DFT results

r2SCAN gives In substituting for Re in HgReO3 (Pm-3m) (1 in 8) a lattice parameter along the a axis of 3.942 Å, an average distance from the impurity site to the 6 nearest atoms of 2.093 Å and a ΔV_atom/V_atom of 2.193 %.